Simulation summary

Cl<sub>4</sub>In<sub>2</sub>RbTl in P2/m, point defect Cs<sub>Rb</sub>, site fraction 1/4 / PBEsol / substitution energy 0.0 eV
CuTeY<sub>2</sub> in Cmcm / PBEsol / elastic Debye temperature 264.4 K
B<sub>4</sub>S<sub>4</sub>SeTe<sub>3</sub> in P1 / r2SCAN / mean electron mass 0.51 electron masses
Hf<sub>2</sub>N<sub>4</sub>NbZr in R-3m / HSE06 / density of states within about 0.2 eV of the Fermi level 0.259 states/eV per atom
AgAuCu<sub>2</sub> in Pmmm / PBEsol (remark: without LO-TO splitting) / top optical phonon 208 cm⁻¹
BiIn<sub>3</sub>Te<sub>4</sub>(1 0 0) surface in I4/mmm, film 9.4 angstroms in thickness / r2SCAN / surface energy 0.2 J/m²
ClLi(1 0 1) surface in P4<sub>2</sub>/mnm, film 10.1 angstroms in thickness / HSE06 / theoretical band gap 7.0 eV [experiment: bulk ClLi (phase not stated): band gap 9.4 eV (minimum gap)]
Y6ZnGeN8 in P-42m, Si substituting for Ge, 1 in 4 / HSE06 / substitution energy -1.9 eV
TeZn in R-3m, free-standing 2D crystal, 1L nanosheet / r²SCAN+D3(BJ) / hole mass (harmonic mean over directions) 0.247 m_e
AsB<sub>3</sub>N<sub>2</sub> in R32 / LDA / bulk modulus 56 GPa
sinoite (N<sub>2</sub>OSi<sub>2</sub>), point defect H<sub>O</sub>, site fraction 1/12 / MS1 / net spin moment of the cell 1 μB / largest spin moment on one atom 0.195 μB
α-Ti in P63/mmc / LDA / density of states within about 0.4 eV of the Fermi level 1.399 states/eV per atom
IrNiSi<sub>4</sub>Ta<sub>2</sub> in Pm / PBEsol / density of states within about 0.4 eV of the Fermi level 0.346 states/eV per atom
CaCu<sub>2</sub>O<sub>3</sub> in Pmmn, point defect Ga<sub>Cu</sub>, site fraction 1/16 / SOGGA / density of states within about 0.4 eV of the Fermi level 0.299 states/eV per atom
Zr2N in P-3m1, neutral Zr vacancy, 27-atom cell, N-rich / PBEsol / defect formation energy 1.8 eV
Ga<sub>2</sub>La<sub>3</sub>Rh<sub>4</sub> in C2/m, point defect La<sub>i</sub><sup>0</sup>, 27-site supercell / r2SCAN / largest shift of a host atom 1.172 Å